DFT results

Within PBEsol+DMFT at 600 K with a fixed double counting, Cr5PdGa6 in Immm (double counting: fixed, bands: pbesol, kelvin: 600) is found to have a share of the density of states projected onto magnetic ions at the poorer gap edge in dynamical mean-field theory (0 if there is no gap or a wide band sets it) of 0.00 %.

Lu2RuO6 in Pc was studied in r2SCAN meta-GGA, where its enthalpy of formation equals -2.55 eV per atom.

Within r²SCAN+U, Y2VO5 in P2_12_12_1 is found to have a shear modulus of 67 GPa and an E of 176 GPa.

CaMn3Ge in Pmma was studied in r2SCAN meta-GGA, where its enthalpy of formation equals -0.34 eV per atom.

MgBe3O4 in Pmn2_1 was studied in a search for other structures (HSE06, from learned potentials' guesses), where its energy of the lowest competing structure found in a search relative to this crystal equals -2 meV per atom.

HgAsO3 in P-31m was studied in r²SCAN+rVV10, where its magnetic moment per atom equals 0.00 μB/atom.

CuMgAlTe3 in P3m1 was studied in r²SCAN+rVV10, where its enthalpy of formation equals -0.52 eV per atom.

Within derived from the RPA on the volume (on r²SCAN's orbitals), YCuSe2 in P3m1 is found to have a density (RPA) of 5.71 g/cc. Experiment gives YCuSe2 (trigonal, P-3) a density of 5.57 g/cm³ (X-ray).